Simulation summary

According to DD-PBE0 on HSE06 geometries, an interstitial H atom in GaAs (charge 0, spin 1/2, about C3v symmetry, nucleus: Ga with 4 As at 2.43 to 2.46 Å, 6.8 Å from the atom with the most spin, mean of 3 alike) (remark: this charge is never the stable one) has a N↑ − N↓ in the atom's Voronoi cell of 0.013 electrons. At the r2SCAN level, an O atom (bonded to 3 In; to 4 In without the defect; 3.44 Å from the defect) at an O vacancy holding one H (charge +1; as H on metal; the missing O was bonded to 4 In; nearest metals In at 1.8 Å, In at 2.6 Å, In at 2.6 Å, In at 3.6 Å and In at 3.6 Å) in amorphous form of In2O3 (remark: such values missed their lab check; a learned potential made the glass; includes a lasting rearrangement of the glass) shows a nuclear quadrupole coupling constant C_Q of ¹⁷O of 5.12 MHz and an asymmetry η_Q of the quadrupole coupling tensor of 0.11. According to ωB97X-V, the reactant complex of the gas-phase ligand exchange Ni(tmeda)Cl2 + Si2H6 → NiH(tmeda)Cl + SiH3SiH2Cl (triplet; tmeda: tetramethylethylenediamine) has a distance between the Si and Cl atoms that become bonded in the reaction of 3.50 Å and a Mayer bond order of the Si–Cl bond formed in the reaction of 0.03. At the DD-RSH-CAM level, substitutional La on the C site in 4H-SiC (Wyckoff 2b site, 4-fold coordinated by Si, mean neighbour distance 1.88 Å) shows a shortest La–Si separation, defect charge +5 of 2.57 Å, a La dopant offset from the lattice site at q = +5 of 0.48 Å, a shortest La–Si separation, defect charge +3 of 2.48 Å, a La dopant offset from the lattice site at q = +3 of 0.94 Å, a shortest La–Si separation, defect charge +2 of 2.60 Å and a La dopant offset from the lattice site at q = +2 of 0.67 Å. At the r2SCAN level, O trapped at a vacancy of C in TaC in Fm-3m (O next to 6 Ta) shows a ħω_min of the three O normal modes (frozen host) of 35 meV, an O vibrational energy ħω (middle of three modes, frozen host lattice) of 35 meV and a ħω_max of the three O modes (fixed host) of 35 meV. At the r2SCAN+rVV10 level, rock salt AlN with Zn on 2.08% of the cation sites and O on 2.08% of the anion sites (stress-free, one quasi-random Al47ZnN47O cell) shows an effective CN of Al of 6.0, a d_mean(Al), bond length of 2.018 Å, an effective CN of Zn of 5.9, a d_mean(Zn), bond length of 2.098 Å, an effective CN of N of 6.0 and a d_mean(N), bond length of 2.018 Å. According to ωB97M-V//ωB97X-D3(BJ), gaseous Ru(EtCp)Et (name: ethyl(ethylcyclopentadienyl)ruthenium) has a contribution of ruthenium 4d atomic orbitals to the molecular orbital holding the excess electron in the relaxed anion of 58 %, a contribution of carbon 2p atomic orbitals to the molecular orbital holding the excess electron in the relaxed anion of 28 %, a contribution of ruthenium 5s atomic orbitals to the molecular orbital holding the excess electron in the relaxed anion of 5 %, a portion of the geometry-optimised anion's extra-electron orbital falling outside the shells occupied in the free atoms of 5 % and a r_rms (added-electron orbital, anion at its optimized geometry) of 1.9 Å. According to ωB97M-V/C-PCM//B3LYP-D4, the aqueous cleavage of the Si-N bond of Si(NH2)2(OH)-N(SiH3)2 (a cluster model of silicon nitride) by OH⁻ (3 further explicit waters, etchant at 1 mol/L, associative path) (remark: this method missed its lab check; ωB97M-V's Si-N barriers are far below those from measured etch rates) has a largest free energy barrier at 25 °C measured from the reactants or any preceding minimum of 59.2 kJ/mol and a base-10 logarithm of the per-bond Eyring rate in s⁻¹ at 25 °C and an etchant concentration of 1 mol L⁻¹ of 2.4. According to PBE0-D3(BJ), gaseous ZrCpBr3 has a dipole moment of the molecule, μ of 4.12 D, a HOMO energy level of -7.75 eV, a calculated HOMO-LUMO energy gap of 5.49 eV, a ZPVE of 229.7 kJ/mol, a S°(298 K) of 439 J/(mol K) and a harmonic frequency of the mode with the highest IR intensity of 840 cm⁻¹. According to r2SCAN+rVV10, a slab model of the tetragonal ZrO2 (101) surface (P42/nmc, free-standing, 3 cation layers) (indexed with a = 3.6 Å, b = 3.6 Å, c = 5.2 Å, no adsorbates) (remark: not checked against measurements) has an interlayer spacing between cation layers 1 and 2 (numbered from the surface, averaged over both faces) of 2.903 Å. At the optB88-vdW//r2SCAN+rVV10 level, the reaction [C4H10O3Si]H* + MoCl5 → [C4H10O3Si]MoCl4* + HCl at a full inhibitor layer of butyltrihydroxysilane (bound by Si(nBu)(OH)3 → SiC4H11O3* + ½ H2; 5.4 per nm²), less one molecule per cell, on bare W(110) surface (supercell area of 1.48 nm²) (remark: not checked against measurements; an unconfirmed saddle; the reference layer relaxed to a lower form) shows an apparent barrier (transition state vs. separated reactants) of -1.17 eV. At the r2SCAN level, an O atom (bonded to 2 In and 1 Ga; 2.43 Å from the defect) at an O vacancy holding two H (charge 0; as two H on metals; the missing O was bonded to 3 In and 1 Ga; nearest metals Ga at 1.9 Å, In at 2.3 Å, In at 2.3 Å, In at 2.4 Å and In at 3.5 Å) in In-Ga-Zn oxide (amorphous, 5:1:3 metal atomic ratio) (remark: such values missed their lab check; a learned potential made the glass) shows a nuclear quadrupole coupling constant C_Q of ¹⁷O of 5.17 MHz and an asymmetry η_Q of the quadrupole coupling tensor of 0.46. At the HISS level, a Si dangling bond (backed by three Si) near the interface of Al2O3/SiO2 on Si(001) (0.7 Å into the Si from interface 4, the lower (001) face of Si against SiO2) (remark: one site in one model; shallow levels aren't counted) shows an equilibrium trap charge state with E_F at E_v of Si of 1 e and a stable charge q with the Fermi energy at the bottom of the Si conduction band of -1 e. At the transition-state theory on rev-vdW-DF2//r2SCAN+rVV10 level, MoCl5 adsorbed on bare Ru(0001) surface (supercell area of 1.01 nm²) (remark: this method missed its lab check on desorption) shows an Arrhenius activation energy of molecular desorption at 250 °C of 5.12 eV, a 150 °C rate constant for desorption as the intact molecule, as log10(k/s⁻¹) of -42.6, a 250 °C rate constant for desorption as the intact molecule, as log10(k/s⁻¹) of -30.9, a 350 °C rate constant for desorption as the intact molecule, as log10(k/s⁻¹) of -23.0 and a 450 °C rate constant for desorption as the intact molecule, as log10(k/s⁻¹) of -17.3. At the PBEsol ΔSCF on r2SCAN+rVV10 geometries level, a Cl atom (in Cl3HHfLaO2; bonded to Hf; one of 2 alike) of the adsorbed product of the step La-O-H* + HfCl4 → La-O-HfCl3* + HCl (earlier: LaCp3 binds at O-H and loses Cp as CpH, then H2O replaces the grafted group's Cp with OH, releasing CpH (twice)) on α-cristobalite SiO2(101) with 4.9 single silanols per nm² (coverage 0.61 per nm²) (remark: its lab check passed, but had no case like this; the product may have lower forms) shows an E_B(Cl 2p3/2) (adsorbate-free surface E_vac = 0, calibrated to one experimental line) of 204.54 eV. At the rev-vdW-DF2 level, the band of the bend of SH bonded to Ge (one mode per cell) at the reacting site after the step H2S(g) → SH* + H* (at two bonded surface atoms (bare Ge and bare Ge)) on otherwise H-covered Ge(110) (1.4 nm² cell) (remark: not checked against measurements; the product may have lower forms) shows an absolute IR intensity A per cell (E-field perpendicular to the surface) of 0.1 km/mol.